HgPbF6 [R-3] by vdW-DF2 -> cell volume per atom 16.9 A^3/atom
MgPb3Sn2S6 [P3m1] by TASK -> m_e* 0.29 m₀
ordered Hf0.5Zr0.5O2 [I-4m2], -0.75% (001) biaxial strain by DFT (r2SCAN) (remark: without LO-TO splitting) -> highest Γ-point phonon frequency 663 cm⁻¹
LaMgNi2Ga2 [P-3m1] by HSEsol -> average DOS within approximately ±0.2 eV of the Fermi level 0.446 states/eV per atom, Hill-averaged shear modulus G_H 40.41 GPa, Young's modulus (Voigt–Reuss–Hill average) 105.6 GPa, elastic stiffness coefficient c11 174.3 GPa, elastic stiffness coefficient c12 65.83 GPa, elastic stiffness coefficient c13 49.94 GPa